Formula; Symmetry; Theory; Result
calcium titanate; No. 74; r²SCAN; "⟨V_Bader⟩(Ca) 11.5 Å³; ⟨V_Bader⟩(Ti) 6.7 Å³; ⟨V_Bader⟩(O) 12.6 Å³"
MgVRuIr; No. 216; r²SCAN; "⟨V_Bader⟩(Mg) 4.5 Å³; ⟨V_Bader⟩(V) 9.2 Å³; ⟨V_Bader⟩(Ru) 18.9 Å³; ⟨V_Bader⟩(Ir) 22.6 Å³"
Cs4HBr2F; P2/m; r2SCAN+rVV10; "⟨V_Bader⟩(Cs) 39.5 Å³; ⟨V_Bader⟩(H) 20.2 Å³; ⟨V_Bader⟩(Br) 45.9 Å³; ⟨V_Bader⟩(F) 19.8 Å³"
TiNi₂Zn; No. 123; r²SCAN; "⟨V_Bader⟩(Ti) 9.4 Å³; ⟨V_Bader⟩(Ni) 14.2 Å³; ⟨V_Bader⟩(Zn) 12.3 Å³"
RbInPaCl₆; No. 163; r2SCAN+rVV10; "⟨V_Bader⟩(Rb) 29.3 Å³; ⟨V_Bader⟩(In) 32.6 Å³; ⟨V_Bader⟩(Pa) 19.7 Å³; ⟨V_Bader⟩(Cl) 35.4 Å³"
Sr₂PbCl₆; No. 136; r2SCAN+rVV10; "⟨V_Bader⟩(Sr) 19.1 Å³; ⟨V_Bader⟩(Pb) 24.5 Å³; ⟨V_Bader⟩(Cl) 37.6 Å³"
CsC₂O₂; No. 12; r²SCAN; "⟨V_Bader⟩(Cs) 35.9 Å³; ⟨V_Bader⟩(C) 8.5 Å³; ⟨V_Bader⟩(O) 18.8 Å³"
In2Se5; I4/m; r2SCAN+rVV10; "⟨V_Bader⟩(In) 18.8 Å³; ⟨V_Bader⟩(Se) 30.3 Å³"
Na₂Ca₃I₈; No. 12; r2SCAN+rVV10; "⟨V_Bader⟩(Na) 10.4 Å³; ⟨V_Bader⟩(Ca) 14.6 Å³; ⟨V_Bader⟩(I) 54.8 Å³"
C14H24Ag2F4O4S4; P-1; r2SCAN+rVV10; "⟨V_Bader⟩(Ag) 21.1 Å³; ⟨V_Bader⟩(H) 6.2 Å³; ⟨V_Bader⟩(C) 7.9 Å³; ⟨V_Bader⟩(O) 16.7 Å³; ⟨V_Bader⟩(S) 21.9 Å³; ⟨V_Bader⟩(F) 14.8 Å³"
Ba₃As₄; No. 43; r2SCAN+rVV10; "⟨V_Bader⟩(Ba) 29.0 Å³; ⟨V_Bader⟩(As) 35.5 Å³"
C30H28S2; P-1; r2SCAN+rVV10; "⟨V_Bader⟩(C) 10.6 Å³; ⟨V_Bader⟩(H) 6.6 Å³; ⟨V_Bader⟩(S) 27.1 Å³"
SrPt₃Ga₄; No. 123; r²SCAN; "⟨V_Bader⟩(Sr) 18.1 Å³; ⟨V_Bader⟩(Pt) 25.6 Å³; ⟨V_Bader⟩(Ga) 14.4 Å³"
Zn₂Co₃O₈; No. 2; r2SCAN+U; "⟨V_Bader⟩(Zn) 9.6 Å³; ⟨V_Bader⟩(Co) 6.6 Å³; ⟨V_Bader⟩(O) 11.0 Å³"
LiAm(CN₂)₂; No. 11; r²SCAN; "⟨V_Bader⟩(Li) 3.1 Å³; ⟨V_Bader⟩(Am) 17.9 Å³; ⟨V_Bader⟩(C) 6.3 Å³; ⟨V_Bader⟩(N) 15.8 Å³"
SrIrZn; Imma; r²SCAN; "⟨V_Bader⟩(Sr) 17.0 Å³; ⟨V_Bader⟩(Ir) 25.1 Å³; ⟨V_Bader⟩(Zn) 16.3 Å³"